## otherwise H-covered Si(001)-2×1, band of the rock of SiH2 bonded to Cl and Sn (one mode per cell) at the reacting site after the step SiH2Cl2(g) → SiH2Cl* + Cl* (at the two atoms of one dimer (bare Si and bare Sn)), 2.4 nm² cell
GGA-PBEsol results
remark: the product may have lower forms
harmonic normal-mode frequency: 418 cm^-1

## a-SiO₂ (4.1 OH/nm²), band of the Si-O stretch of O bonded to Hf and Si (the lower in wavenumber of 2 such; one mode per cell) at the reacting site after the step O-H* + O-Hf(C5H5)(NMe2)2* → (O)2Hf(C5H5)(NMe2)* + HNMe2 (earlier: HfCp(NMe2)3 binds at O-H and loses NMe2 as HNMe2), computational cell 1.5 nm² in area
r²SCAN+rVV10 results
remark: such values missed their lab check in r2SCAN+rVV10; one small patch, and a learned potential made the glass; the product may have lower forms
harmonic normal-mode frequency: 931 cm^-1
ν̃_harm with H replaced by ²H: 931 cm^-1